Simulation summary

LaTa3O9 in C2/m / r2SCAN with HSE06 band edges / p-type Fermi-level pinning energy relative to the valence band maximum: 2.42 eV
Ca3WO6 in P2_1/c, V_O⁰ center, Wyckoff position 4e at (0.26, 0.73, 0.43), O-rich limit / DFT (r2SCAN) / formation energy of the unrelaxed defect: 6.70 eV / ΔM_tot: 0.0 μ_B
NiAs-type BaO in P6_3/mmc, N_O center / r2SCAN with HSE06 band edges / acceptor level (−/0) above Ev: 2.13 eV / acceptor level (−/0) below Ec: 1.68 eV
cuprite (Cu2O), Zn_Cu center / DD-RSH-CAM / zero-phonon line for hole capture in charge state 0: 1.43 eV / reorganisation energy λ for hole capture by a centre of charge 0: 0.37 eV / mean energy of the phonons coupled to hole capture by a centre of charge 0: 47 meV / classical barrier for nonradiative hole capture in charge state 0: 0.75 eV / luminescence band maximum for radiative capture of a hole by the defect with charge 0: 1.06 eV / full width at half maximum of the emission band at 300 K for hole capture at charge 0: 0.37 eV
pyrophyllite dehydroxylate (Al2Si4O11) / r2SCAN+rVV10 / energy above hull (E_hull): 56 meV per atom / cohesive energy per atom: 6.52 eV per atom / mass density: 2.62 g/cm³
novgorodovaite (Ca2(C2O4)Cl2·2H2O), V_H center / r2SCAN with HSE06 band edges / ZPL (e⁻ capture at q = 0): 3.37 eV / relaxation energy for electron capture in charge state 0: 1.51 eV / average phonon energy for electron capture in charge state 0: 84 meV / Huang–Rhys factor (lower bound) for electron capture in the 0 charge state: 18.0 / classical barrier height Eb for radiationless electron capture at defect charge 0: 0.57 eV / PL peak position for radiative electron capture by the 0 charge state: 1.86 eV
quartz (SiO2) in P3_221, F_i-H_i associate / hybrid DFT (HSE06) / metastable acceptor level (−/0) above Ev: 7.77 eV / metastable acceptor level (−/0) below Ec: 0.01 eV / metastable double acceptor level (2−/−) above Ev: 5.29 eV / metastable double acceptor level (2−/−) below Ec: 2.50 eV
fcc La in Fm-3m, (110) surface, ending in half a plane of La over La / DFT (r2SCAN) / surface energy per unit area: 0.77 J/m^2
Sc6TeO12 in R-3, V_Te center / hybrid DFT (HSE06) (remark: further charges may be stable) / transition level (3+/4+) above Ev: 0.63 eV / transition level (3+/4+) below Ec: 4.77 eV / triple donor level (2+/3+) above Ev: 1.47 eV / triple donor level (2+/3+) below Ec: 3.93 eV / transition level (0/2+) above Ev: 2.04 eV / transition level (0/2+) below Ec: 3.36 eV
Hf2ON2 in I4/mmm / DFT (r2SCAN) / energy above hull (E_hull): 46 meV per atom / cohesive energy per atom: 7.45 eV per atom / mass density: 7.70 g/cm³ / formation energy E_f calculated with spin–orbit coupling (SOC): -2.422 eV per atom
fluorite CaF2, O_F-F_i associate / hybrid DFT (HSE06) (remark: O_F–F_i(+1) has rearranged away from the named sites; the host may rearrange around O_F(+1)) / complex binding energy for O_F⁺ + F_i⁰ → (O_F–F_i)⁺ (> 0 is attractive): 1.59 eV
RuO3 in P6322, (10-10) surface, ending in half a plane of O over RuO2 / DFT (r2SCAN) / outward relaxation of surface O atoms relative to the slab center: 0.23 Å